According to revPBE, the (110) surface of Ag [Fm-3m] (5.7 Å film) has a vacuum work function of 4.0 eV. Experimentally, it has a work function of 4.52 eV (single crystal, (110) face, photoelectric).
At the PBEsol level, Cs2ZrI6 [Fm-3m] shows an E<sub>form</sub> of -1.5 eV per atom.
According to PBE, the (110) surface of Fe [Fm-3m] (12.0 Å film) (remark: doubtful) has a mean density of states in a window of roughly ±0.2 eV centred on E<sub>F</sub> of 1.835 states/eV per atom.
According to HSEsol, the (001) surface of SnOS [P213] (5.7 Å film) has a calculated VBM–CBM gap of 1.4 eV.
According to HSE06@PBE, an isolated sheet of ordered InTe<sub>0.75</sub>S<sub>0.25</sub> has a calculated VBM–CBM gap of 2.1 eV.
At the MS2 level, a (100) surface slab of ZrO<sub>2</sub> (roughly 8 angstroms thick) shows a conduction band minimum below the vacuum level of 3.5 eV.
At the HSE06@PBE level, an isolated sheet of BiSbTe<sub>3</sub> [P2/m] (N = 2 layers) shows an E<sub>vac</sub> − E<sub>VBM</sub> of 4.8 eV.
According to WC, the (111) L12 PdCu<sub>3</sub> surface (4.3 Å slab) (remark: doubtful: it includes the strain energy of another functional's geometry) has a surface formation energy of 1.6 J m-2.
According to PBEsol, a neutral La-on-Ce antisite in CeLaSb2Te2 [P4mm] (24-atom cell) has a mean outward NN displacement Δr around the defect of 0.040 Å and a max. displacement of host atoms of 0.054 Å.
At the PBEsol level, the (010) ordered Zr<sub>0.5</sub>Ti<sub>0.5</sub>Si surface [Pmc2<sub>1</sub>] (5.1 Å slab) shows a mean density of states in a window of roughly ±0.2 eV centred on E<sub>F</sub> of 1.181 states/eV per atom.
According to r2SCAN, a neutral S-on-Mo antisite in a sheet of MoW2S6 (36-atom cell) has a calculated maximum gap around the Fermi energy of 0.608 eV and a calculated HOMO-LUMO gap of 0.608 eV.
At the PBE level, Ga substituting for Si in Pt4GeSi [C2/m] (1 in 4) shows an a of 7.331 Å, a lattice parameter b of 4.013 Å, a unit cell dimension c of 7.344 Å, a mean dopant–neighbour distance over the 8 closest atoms of 2.559 Å and a relative change in mean atomic volume of 0.718 %.